DFT results

Within PBEsol, vacancy-ordered double perovskite Cs2TeCl6 [Fm-3m, cubic] (uniaxially strained by -0.5% along [110]) is found to have a ρ_calc of 3.547 g/cm3, a ⟨dNN⟩ of 2.796 Å, a shortest bond length from Cs to its first coordination sphere of 3.673 Å, a longest center-to-vertex distance in the Cs coordination polyhedron of 3.694 Å and a mean transverse strain ε_trans of 0.124 %. When unstrained Cs2TeCl6 (cubic, Fm-3m) is measured, the density is 3.51 g/cm³.